Formula, Space group, Method, Average of the 2 shortest interatomic distances from the Br site [angstrom]
Zn4SbP3Br4, Cm, r²SCAN+D3(BJ), 2.432